DFT results

## Sn4AlNi15 (P4/mmm, #123)
r2SCAN results
mean Bader atomic volume of nickel: 12.1 Å3
mean Bader atomic volume of aluminum: 5.3 Å3
mean Bader atomic volume of tin: 14.7 Å3

## Y3TeI7 (P3m1, #156)
r²SCAN+rVV10 results
Y 4d orbital occupancy per atom: 1.8
Te 5s orbital occupancy per atom: 1.8
centroid of the occupied Te 5s PDOS (E_VBM = 0): -9.37 eV
Te 5p orbital occupancy per atom: 4.5
centroid of the occupied Te 5p PDOS (E_VBM = 0): -0.78 eV
I 5p orbital occupancy per atom: 5.3

## YBaLiTe3 (Cmcm, #63)
r²SCAN+rVV10 shifted to the HSE06 gap results
calculated absorption onset relative to the band gap: 0.65 eV
direct optical absorption onset E_onset at 10 μm⁻¹: 3.00 eV
direct-transition absorption coefficient α(589 nm): 0.091 per μm
ideal solar conversion efficiency of a 0.5 micron thick PV cell without phonon-assisted absorption: 12.6 %

## PdLa3N (Pnma, #62)
r2SCAN results
rigidity modulus: 20.5 GPa
tensile modulus: 56.3 GPa
Poisson's ratio: 0.37
theoretical density: 7.16 g/cm3
bulk modulus (K): 72.6 GPa
universal anisotropic index: 0.15

## AuZrHf2 (P4/mmm, #123)
r2SCAN results
V/N: 21.0 Å³/atom

## SnIn15O24 (R-3, #148)
r2SCAN results
In 5s orbital occupancy per atom: 0.6
band center ε_5s − E_F of occupied In states: -7.55 eV
In 5p orbital occupancy per atom: 0.7
band center ε_5p − E_F of occupied In states: -5.83 eV
Sn 5s orbital occupancy per atom: 0.7
band center ε_5s − E_F of occupied Sn states: -9.26 eV

## U2N2S (P-3m1, #164)
r2SCAN results
U 6d orbital occupancy per atom: 1.8
band center ε_6d − E_F of occupied U states: -4.25 eV
U 5f orbital occupancy per atom: 2.8
band center ε_5f − E_F of occupied U states: -1.29 eV
N 2p orbital occupancy per atom: 3.7
band center ε_2p − E_F of occupied N states: -3.82 eV

## Ag2RhLa8 (C2/m, #12)
r2SCAN results
imaginary part of the interband dielectric function at 0.5 eV: 93
imaginary part of the interband dielectric function at 0.75 eV: 63
imaginary part of the interband dielectric function at 1 eV: 48
imaginary part of the interband dielectric function at 1.25 eV: 37
imaginary part of the interband dielectric function at 1.5 eV: 29
imaginary part of the interband dielectric function at 2 eV: 18

## NiLa4Si3 (Pmm2, #25)
r2SCAN results
bulk modulus (K): 53.4 GPa

## higher manganese silicide Mn4Si7
r²SCAN shifted to the HSE06 gap results
calculated absorption onset relative to the band gap: 0.44 eV
direct optical absorption onset E_onset at 10 μm⁻¹: 1.46 eV
direct-transition absorption coefficient α(589 nm): 62 per μm
ideal solar conversion efficiency of a 0.5 micron thick PV cell without phonon-assisted absorption: 20.0 %

## Zn3Rh2NiMg3 (P-62m, #189)
r2SCAN results
elastic modulus c11: 175 GPa
elastic modulus c12: 93.9 GPa
elastic modulus c13: 82.0 GPa
elastic modulus c33: 117 GPa
elastic modulus c44: 35.7 GPa

## Al9Pd2Sr (P6/mmm, #191)
r2SCAN results
resistivity × MFP, worst axis: 21.1 ×10⁻¹⁶ Ω m²

## NpNBr (R-3m, #166)
r²SCAN+rVV10 results
magnetic moment: 0.00 μB per atom

## K2SrCu(NO2)6 (Fmmm)
r2SCAN results
rigidity modulus: 13.9 GPa
tensile modulus: 36.9 GPa
Poisson's ratio: 0.32
theoretical density: 2.85 g/cm3
bulk modulus (K): 34.5 GPa
universal anisotropic index: 2.0

## ullmannite-type NiSbSe
r2SCAN results
partial DOS of Ni 3d states at E_F per eV and Ni atom: 0.69
partial DOS of Sb 5s states at E_F per eV and Sb atom: 0.087
partial DOS of Sb 5p states at E_F per eV and Sb atom: 0.21
partial DOS of Se 4p states at E_F per eV and Se atom: 0.32

## In5Ni3Sc2 (Cmc2_1, #36)
r2SCAN results
unscreened plasma frequency: 3.41 eV
rms Fermi velocity ⟨v_F²⟩^(1/2): 4.06 ×10⁵ m/s
ρλ: 18.0 ×10⁻¹⁶ Ω m²
lowest plasma frequency ω_p: 2.06 eV
maximum plasma frequency: 4.70 eV
ρ × λ (best axis): 9.67 ×10⁻¹⁶ Ω m²